{"formula": "Cd2SeTe", "sg": "P-4m2", "xc": "PBE+D3(BJ)", "calculated direct gap E_g,dir [eV]": 0.458}
{"formula": "CdSnO3", "sg": "#155", "xc": "DFT-LDA", "C33 [GPa]": 205.1, "C44 [GPa]": 52.05, "Poisson's ratio from the Hill-averaged bulk and shear moduli": 0.362, "polycrystalline longitudinal sound velocity [km s⁻¹]": 5.689, "v_t (polycrystal) [km s⁻¹]": 2.644, "Debye temperature Θ_D from the average sound velocity [K]": 380.5, "measured": "CdSnO3 (perovskite structure, Pnma): longitudinal speed of sound 6.33 km/s (polycrystal), transverse speed of sound 3.38 km/s (polycrystal)"}
{"formula": "CrNbSe4", "sg": "#187", "xc": "LDA (VWN)", "remark": "doubtful", "calculated E_gap [eV]": 0.00}
{"formula": "GeSi11", "sg": "#146", "xc": "DFT-LDA", "remark": "doubtful", "static dielectric constant": 13.6}
{"formula": "Li4Ag2ZnGe", "sg": "#160", "case": "uniaxial ε_[0001] = +1.5%, ε_⊥ = 0", "xc": "GGA-PBE", "density of electronic states g(E) within roughly 0.2 eV on either side of the Fermi level [states/eV per atom]": 0.264}
{"formula": "ordered Ga0.75Al0.25As0.75Sb0.25", "sg": "#25", "xc": "GFN1-xTB (tight binding)", "volume [Å³ per atom]": 24.6}
{"formula": "ordered Ta0.5Nb0.5C", "sg": "#74", "xc": "PET-MAD-S 1.6 (machine-learned potential)", "isotropic shear modulus μ (Hill approximation) [GPa]": 132.6, "Young's modulus E in the Hill approximation [GPa]": 334.5, "Γ-point frequency of the computational cell's topmost phonon branch [cm^-1]": 628.6, "energy relative to the R-3m ordering [meV per atom]": 1.809, "Poisson's ratio from the Hill-averaged bulk and shear moduli": 0.261, "polycrystalline longitudinal sound velocity [km s⁻¹]": 6.097}
{"formula": "Ti3HfCN3", "sg": "#160", "case": "+2% biaxial strain in (0001), no Poisson relaxation", "xc": "GGA-PBE", "density of electronic states g(E) within roughly 0.2 eV on either side of the Fermi level [states/eV per atom]": 0.377, "energy difference ΔE with respect to the unstrained lattice [meV per atom]": 15.28, "mean in-plane stress (negative in compression) [GPa]": 11.60}
{"formula": "Ti2W2NiCu3", "sg": "I4mm", "xc": "GGA-PBEsol", "remark": "doubtful: it includes the strain energy of another functional's geometry", "formation energy from the elements [eV/atom]": 0.07}
{"formula": "CsSnClI2", "sg": "#123", "case": "P = 1 GPa", "xc": "GGA-PBE", "relative volume change [%]": -4.945}
{"formula": "ordered Ge0.25Si0.75O2", "sg": "#12", "case": "-1.6% biaxial strain parallel to (001)", "xc": "rigid-ion Morse (force field)", "energy difference ΔE with respect to the unstrained lattice [meV per atom]": 8.462, "mean in-plane stress (negative in compression) [GPa]": -9.977}
{"formula": "InGaAlAs3", "sg": "#44", "case": "+1.5% biaxial strain parallel to (100)", "xc": "GGA-PBE", "remark": "doubtful: the gap is so narrow that the bands may be crossed or inverted", "calculated E_gap [eV]": 0.05}